First-principles data

Compound & Space group & System & Theory & Remark & Result \\
\hline
GeSe$_{2}$Sn & Pmc2$_{1}$, orthorhombic & -1% uniaxial deformation along [100] & DFT-LDA & - & mean electron mass 0.24 electron masses \\
AlLa$_{2}$O$_{6}$Sc & P4/mmm, tetragonal & P = 8 GPa & GGA-PBEsol & doubtful & hole mass (harmonic mean over directions) 0.902 m_e \\
Ge$_{2}$Si & Imm2, orthorhombic & P = 8 GPa & DFT-LDA & - & hole mass (harmonic mean over directions) 0.159 m_e \\
O$_{3}$P$_{4}$Si$_{3}$Y$_{2}$ & P$\bar{4}$2$_{1}$m, tetragonal & - & SevenNet-0 (machine-learned potential) & - & lowest optical phonon at the zone centre (negative if imaginary) 67.28 cm⁻¹ \\
Fe$_{6}$GaSi & P4/mmm, tetragonal & P = 10 GPa & GGA-PBE & - & calculated band gap 0.00 eV \\
rock-salt YSe & Fm-3m & -2.4% biaxial strain in the (001) plane & r²SCAN+SOC & - & density of states within about 0.2 eV of the Fermi level 0.462 states/eV per atom; mean Fermi velocity 8.817 10⁵ m/s; energy relative to the unstrained cell 21.08 meV/atom; mean in-plane stress, positive in tension -6.280 GPa \\
VTi3Si8 & Pmm2 & - & PET-OMAD-S (machine-learned potential) & without LO-TO splitting & top optical phonon 470 cm⁻¹ \\
Al$_{2}$AsP & P$\bar{4}$m2, tetragonal & - & PET-MAD-S 1.6 (machine-learned potential) & - & volume 21.7 Å³ per atom \\
SnSi7 & Pm & +1.5% biaxial strain in the (100) plane & DFT-LDA & without LO-TO splitting & top optical phonon 494 cm⁻¹ \\
CsCuO$_{2}$ & Cmcm, orthorhombic & -1.5% equibiaxial strain in (001) & TPSS & doubtful & hole mass (harmonic mean over directions) 3.405 m_e \\
CuH$_{2}$KTe$_{2}$ & Pm, monoclinic & - & GGA-PBE & - & volume 27.8 Å³ per atom \\
GeO$_{2}$ & Pccn, orthorhombic & biaxially strained by +4.5% in the (001) plane, cell otherwise fixed & r²SCAN & - & mean distance to the nearest neighbour 1.757 Å; shortest distance from Ge to its first shell of neighbours 1.748 Å; longest distance from Ge to its first shell of neighbours 1.768 Å \\
IPZr & - & sheet, biaxially strained in plane by +3% & DFT-LDA & doubtful & electron affinity 4.94 eV \\
Ge11C & Cm & - & GGA-PBE & - & volume 21.8 Å³ per atom \\
Sb & Pm$\bar{3}$m, cubic & - & optB88-vdW & - & density of states within about 0.4 eV of the Fermi level 0.545 states/eV per atom \\
AlMnPb & P4/nmm, tetragonal & - & SevenNet-l3i5 (machine-learned potential) & - & bulk modulus 38 GPa \\
BiLiO$_{6}$Ti$_{2}$ & P4/mmm, tetragonal & - & GGA-PBE & - & shear modulus (Hill average) 74.32 GPa; Young's modulus (Hill average) 195.7 GPa; elastic constant C11 294.4 GPa; elastic constant C12 99.57 GPa; elastic constant C13 131.1 GPa \\
Ba1 Ca1 O4 V1 & I4mm, tetragonal & -3% biaxial strain in the (100) plane & GGA-PBEsol & doubtful & energy relative to the unstrained cell 18.99 meV/atom \\
MoSe$_{4}$W & - & sheet, biaxially strained in plane by -0.5% & PBE+SOC & - & ionization potential 5.01 eV \\
CdCuO2 & R3m & - & GGA-PBEsol & - & calculated band gap 0.00 eV \\
AlGa$_{2}$In$_{3}$P$_{6}$ & Cm, monoclinic & - & GGA-PBE & - & energy of formation -0.34 eV per atom \\
FeGe$_{2}$LaPd & F222, orthorhombic & - & GGA-PBE & doubtful: it includes the strain energy of another functional's geometry & energy of formation -0.63 eV per atom \\
AlBN$_{2}$ & P3m1, trigonal & +3% equibiaxial strain in (0001) & PW91 & - & energy relative to the unstrained cell 23.79 meV/atom; mean in-plane stress, positive in tension 14.31 GPa \\
Ba$_{2}$LaO$_{6}$Ta & Amm2, orthorhombic & - & GGA-PBE & - & energy of formation -2.98 eV per atom \\
B$_{4}$Ru & Pnnm, orthorhombic & +2.4% uniaxial deformation along [100] & PET-OMAD-S (machine-learned potential) & - & volume 8.2 Å³ per atom \\
N$_{2}$TiZr & R$\bar{3}$m, rhombohedral & -1% equibiaxial strain in (0001) & CHGNet 0.3.0 (machine-learned potential) & - & volume 10.8 Å³ per atom \\
CsKGe2Br6 & Pm & - & r²SCAN & - & shortest distance from Ge to its first shell of neighbours 2.481 Å; longest distance from Ge to its first shell of neighbours 2.504 Å \\
CHf$_{2}$N$_{2}$Ti & P3m1, trigonal & biaxially strained by +1% in the (11$\bar{2}$0) plane, cell otherwise fixed & SevenNet-l3i5 (machine-learned potential) & - & energy relative to the unstrained cell 3.693 meV/atom; mean in-plane stress, positive in tension 5.093 GPa \\
GeO$_{7}$SiY$_{2}$ & Cm, monoclinic & - & HSEsol & - & calculated band gap 6.16 eV \\
MgO$_{6}$Zn$_{5}$ & Cm, monoclinic & -1.5% equibiaxial strain in (001) & GGA-PBEsol & - & hole mass (harmonic mean over directions) 0.639 m_e; energy relative to the unstrained cell 2.721 meV/atom; mean in-plane stress, positive in tension -2.448 GPa \\
BaSrTiZrO6 & Pmmm & - & GGA-PBEsol & - & density 5.773 g/cm³; mean distance to the nearest neighbour 2.156 Å; lattice constant a 4.067 Å; lattice constant b 5.702 Å; lattice constant c 5.707 Å; mean distance from the Ti site to its 6 nearest neighbours 1.979 Å \\
AlGaN$_{3}$Y & Cm, monoclinic & [001] axis strained by +1.5%, remaining dimensions unchanged & GGA-PBE & - & energy relative to the unstrained cell 1.917 meV/atom; uniaxial stress, positive in tension 3.446 GPa \\